First-principles data

Compound  Space group  System  Theory  Remark  Result  experiment
L11 NiCu  -  -  r2SCAN  -  mean energy of a set of vacancies 1.48 eV  -
monoclinic Sr2MnSn2O8  C2/m, No. 12  -  r²SCAN+U  -  shear modulus 50 GPa; Young's modulus 131 GPa  -
tetragonal In2GeTe4  I-4, No. 82  NM calculation  HSEsol  -  calculated band gap 0.87 eV  -
orthorhombic Cs2Pd3S4  Fmmm, No. 69  -  r2SCAN  -  density 4.87 g/cm³; energy above competing phases -97 meV/atom; cohesive energy 3.73 eV/atom  Cs2Pd3S4 (C2/m): density = 4.93 g/cm³ (pycnometry)
rhombohedral Ca3GeN3  R-3, No. 148  -  HSE06  -  formation energy -0.81 eV/atom  -
hexagonal CaAgBi  P63mc, No. 186  -  RPBE  +1.25 eV on another face  adsorption energy of N by RPBE 1.54 eV  -
SrHfSb2  R-3m  (10-14) surface  the study of adsorption in HSE06+D4 (starting from r²SCAN's structures)  -  adsorption energy of H by HSE06+D4 0.48 eV; adsorption energy of S by HSE06+D4 -1.03 eV; adsorption energy of H less that of S by HSE06+D4 1.51 eV  -
hexagonal BaZnOTe  P63mc, No. 186  -  HSE06  -  calculated least direct gap 2.97 eV  -